Computed values

| Crystal | Space group | Theory | Result |
|---|---|---|---|
| ZnCr2VO6 | P1 | r2SCAN+U shifted to the HSE06 gap | refractive index at 589 nm for light polarized at 49° to b 2.35; refractive index at 589 nm for light polarized at 43° to b 2.39; principal refractive index at 589 nm (18° from a) 2.49 |
| nickel(II) phosphate | P21/c | r2SCAN+U shifted to the HSE06 gap | refractive index n along [010] at λ = 589 nm 1.77; refractive index at 589 nm normal to the ab plane 1.78; RI at 589 nm (along a) 1.79 |
| Cs2PaBr5F | I4mm | r2SCAN+rVV10 shifted to the HSE06 gap | n_o(589 nm) 1.73; RI at 589 nm (along c) 1.70 |
| FrPtIO6 | P312 | r2SCAN shifted to the HSE06 gap | n_o(589 nm) 2.08; RI at 589 nm (along c) 1.86 |
| Mo2Si4O7(PO4)4 | P-1 | r2SCAN+U shifted to the HSE06 gap | n at 589 nm along the indicatrix axis 13° from the crystallographic c axis 1.63; principal refractive index at 589 nm (11° from a) 1.67; refractive index at 589 nm for light polarized at 33° to b 1.78 |
| Li4FeSbTe2O12 | P1 | r2SCAN+U shifted to the HSE06 gap | n at 589 nm along the indicatrix axis 33° from the crystallographic c axis 2.03; principal refractive index at 589 nm (26° from a) 2.04; refractive index at 589 nm for light polarized at 27° to b 2.06 |
| NbBr3Cl | C2/m | r2SCAN+rVV10 shifted to the HSE06 gap | refractive index nearly perpendicular to (100) at a wavelength of 589 nm 2.24; refractive index n along [010] at λ = 589 nm 2.83; n at 589 nm along the indicatrix axis 5° from the crystallographic c axis 3.01 |
| Rb2WBr5Cl | Fmm2 | r2SCAN+U+rVV10 shifted to the HSE06 gap | RI at 589 nm (along a) 2.48; refractive index n along [010] at λ = 589 nm 2.04; RI at 589 nm (along c) 2.30 |
| HoErO2Se | P21/m | r2SCAN shifted to the HSE06 gap | refractive index along a* (λ = 589 nm) 2.22; refractive index n along [010] at λ = 589 nm 2.29; RI at 589 nm (along c) 2.38 |
| RbNpO4 | P21/c | r2SCAN shifted to the HSE06 gap | principal refractive index at 589 nm (30° from a) 2.00; refractive index n along [010] at λ = 589 nm 2.01; n at 589 nm along the indicatrix axis 32° from the crystallographic c axis 2.10 |
| Rb3Hg2Cl7 | I4/mmm | r2SCAN+rVV10 shifted to the HSE06 gap | n_o(589 nm) 1.92; RI at 589 nm (along c) 1.90 |
| Cs2Ag2HgCl6 | R-3m | r2SCAN+rVV10 shifted to the HSE06 gap | n_o(589 nm) 1.99; RI at 589 nm (along c) 1.89 |